Cu3KS3 (Fmmm, no. 69) by r²SCAN+rVV10 → V/N 19.9 Å³/atom